Computed values

compound & space group & case & functional & result \\
\hline
Sc$_2$Si$_3$ & Fdd2 & - & vdW-DF2 & density of states within about 0.2 eV of the Fermi energy 0.381 states/eV per atom \\
V$_3$In & Cmmm & - & DFT-PBEsol & density of states within about 0.2 eV of the Fermi energy 1.157 states/eV per atom; mean Fermi speed 2.728 10⁵ m/s; directionally averaged bare plasma frequency 4.520 eV; ⟨ρλ⟩ (orientational average) 8.162 10⁻¹⁶ Ω m² \\
WTiRuNi & Pmmm & - & DFT-r2SCAN & density of states within about 0.2 eV of the Fermi energy 0.884 states/eV per atom; mean Fermi speed 4.315 10⁵ m/s; directionally averaged bare plasma frequency 6.234 eV; ⟨ρλ⟩ (orientational average) 6.305 10⁻¹⁶ Ω m² \\
Zr$_6$AlN & R-3 & - & mBEEF & density of states within about 0.2 eV of the Fermi energy 0.861 states/eV per atom \\
Na$_2$Cu$_2$ZrTe$_4$ & C2/m & - & DFT-PBEsol & density of states within about 0.2 eV of the Fermi energy 0.150 states/eV per atom \\
Ti$_6$PdIn & Pm-3 & - & DFT (LDA) & density of states within about 0.2 eV of the Fermi energy 1.319 states/eV per atom \\
Pt2Te & P63/mmc & +4.5% uniaxial strain along [1-100] & WC & density of states within about 0.2 eV of the Fermi energy 0.507 states/eV per atom \\
BaAg2Si2 & I4/mmm & +2% biaxial strain in the (110) plane, other dimensions held & DFT-HSE06 & density of states within about 0.2 eV of the Fermi energy 0.317 states/eV per atom; ΔE vs. the undeformed cell 8.450 meV per atom; ⟨σ$_∥$⟩ (tension positive) 2.887 GPa \\
V$_2$Ir$_3$Sn & P4/mmm & - & r2SCAN+SOC & density of states within about 0.2 eV of the Fermi energy 0.889 states/eV per atom \\
SrRuGe$_3$ & I4mm & - & rev-vdW-DF2 & density of states within about 0.2 eV of the Fermi energy 0.560 states/eV per atom \\
PtPdAgSb & F-43m & - & LAK & density of states within about 0.2 eV of the Fermi energy 0.428 states/eV per atom; mean Fermi speed 7.219 10⁵ m/s \\
Y$_3$Sb$_2$Se & P-3m1 & - & SCAN & density of states within about 0.2 eV of the Fermi energy 0.287 states/eV per atom \\